When rhombohedral TcNbO6 (R3, No. 146) is calculated with HSE06, the calculated band gap is 2.7 eV.
When tetragonal Pb2PtRhRb (I-4m2, No. 119) is calculated with PBE, the net moment is 0.0 μB/atom.